{"formula": "HfN", "sg": "Fm-3m, No. 225", "case": "tin diffusion by exchange with a vacancy, N-site substitutional–vacancy pair, vacancy also on the N site", "xc": "RPBE on r2SCAN geometries", "remark": "not checked against measurements", "binding energy of the solute–vacancy pair (positive values mean binding) [eV]": 0.30}
{"formula": "RuTi", "sg": "Pm-3m, No. 221", "case": "potassium diffusion by exchange with a vacancy, Ti-site substitutional–vacancy pair, vacancy also on the Ti site", "xc": "PBEsol on r2SCAN geometries", "remark": "not checked against measurements; may not be converged with the cell's size", "binding energy of the solute–vacancy pair (positive values mean binding) [eV]": 0.01}
{"formula": "Mo3Al", "sg": "Pm-3n, No. 223", "case": "silver diffusion by exchange with a vacancy, Mo-site substitutional–vacancy pair, vacancy also on the Mo site", "xc": "optB86b-vdW on r2SCAN geometries", "remark": "not checked against measurements", "binding energy of the solute–vacancy pair (positive values mean binding) [eV]": 1.34}
{"formula": "MoN", "sg": "Pnma", "case": "Pt migration by the vacancy mechanism, on Mo's site, paired with a vacancy of Mo, axes b < c < a", "xc": "PBEsol on r2SCAN geometries", "remark": "not checked against measurements; the perfect host can distort, which makes this less sure; a structure wasn't relaxed in its final electronic state", "binding energy of the solute–vacancy pair (positive values mean binding) [eV]": 0.66}
{"formula": "V2AlC", "sg": "P6_3/mmc, No. 194", "case": "chromium diffusion by exchange with a vacancy, Al-site substitutional–vacancy pair, vacancy also on the Al site", "xc": "RPBE on r2SCAN geometries", "remark": "not checked against measurements", "binding energy of the solute–vacancy pair (positive values mean binding) [eV]": -0.04}
{"formula": "Ru2Al3", "sg": "I4/mmm, No. 139", "case": "manganese diffusion by exchange with a vacancy, Ru-site substitutional–vacancy pair, vacancy also on the Ru site", "xc": "r2SCAN", "remark": "not checked against measurements", "binding energy of the solute–vacancy pair (positive values mean binding) [eV]": 0.04}
{"formula": "Mo2C", "sg": "Pbcn, No. 60", "case": "iron diffusion by exchange with a vacancy, substituting for Mo, with an Mo vacancy partner, cell setting a < c < b", "xc": "RPBE on r2SCAN geometries", "remark": "not checked against measurements", "binding energy of the solute–vacancy pair (positive values mean binding) [eV]": 0.27}
{"formula": "Nb4N3", "sg": "I4/mmm, No. 139", "case": "lanthanum diffusion by exchange with a vacancy, Nb-site substitutional–vacancy pair, vacancy also on the Nb site", "xc": "r2SCAN", "remark": "not checked against measurements", "binding energy of the solute–vacancy pair (positive values mean binding) [eV]": 0.11}
{"formula": "TaC", "sg": "Fm-3m, No. 225", "case": "antimony diffusion by exchange with a vacancy, C-site substitutional–vacancy pair, vacancy also on the C site", "xc": "PBEsol on r2SCAN geometries", "remark": "not checked against measurements; may not be converged with the cell's size", "binding energy of the solute–vacancy pair (positive values mean binding) [eV]": 0.38}
{"formula": "ZrSi2", "sg": "Cmcm, No. 63", "case": "tungsten diffusion by exchange with a vacancy, Zr-site substitution with a V_Zr partner, c < a < b setting", "xc": "optB86b-vdW on r2SCAN geometries", "remark": "not checked against measurements", "binding energy of the solute–vacancy pair (positive values mean binding) [eV]": 0.41}
{"formula": "NbB2", "sg": "P6/mmm, No. 191", "case": "chromium diffusion by exchange with a vacancy, Nb-site substitutional–vacancy pair, vacancy also on the Nb site", "xc": "r2SCAN", "remark": "not checked against measurements; the ideal crystal is unstable in this method", "binding energy of the solute–vacancy pair (positive values mean binding) [eV]": 0.00}
{"formula": "WC", "sg": "P-6m2, No. 187", "case": "lanthanum diffusion by exchange with a vacancy, W-site substitutional–vacancy pair, vacancy also on the W site", "xc": "PBEsol on r2SCAN geometries", "remark": "not checked against measurements; may not be converged with the cell's size", "binding energy of the solute–vacancy pair (positive values mean binding) [eV]": 2.56}
{"formula": "ZrN", "sg": "Fm-3m", "case": "Rh migration by the vacancy mechanism, on Zr's site, paired with a vacancy of Zr", "xc": "PBEsol on r2SCAN geometries", "remark": "not checked against measurements", "binding energy of the solute–vacancy pair (positive values mean binding) [eV]": 0.00}
{"formula": "Ta2N", "sg": "P-31m, No. 162", "case": "cadmium diffusion by exchange with a vacancy, Ta-site substitutional–vacancy pair, vacancy also on the Ta site", "xc": "optB86b-vdW on r2SCAN geometries", "remark": "not checked against measurements", "binding energy of the solute–vacancy pair (positive values mean binding) [eV]": 0.47}
{"formula": "NbC", "sg": "Fm-3m, No. 225", "case": "lanthanum diffusion by exchange with a vacancy, Nb-site substitutional–vacancy pair, vacancy also on the Nb site", "xc": "optB86b-vdW on r2SCAN geometries", "remark": "not checked against measurements; may not be converged with the cell's size; the host rearranges differently round the pair and the lone vacancy; in the lowest pair an atom of C has filled the Nb vacancy and left its own site empty", "binding energy of the solute–vacancy pair (positive values mean binding) [eV]": 0.66}
{"formula": "ZrB2", "sg": "P6/mmm, No. 191", "case": "osmium diffusion by exchange with a vacancy, Zr-site substitutional–vacancy pair, vacancy also on the Zr site", "xc": "RPBE on r2SCAN geometries", "remark": "not checked against measurements; may not be converged with the cell's size", "binding energy of the solute–vacancy pair (positive values mean binding) [eV]": 0.83}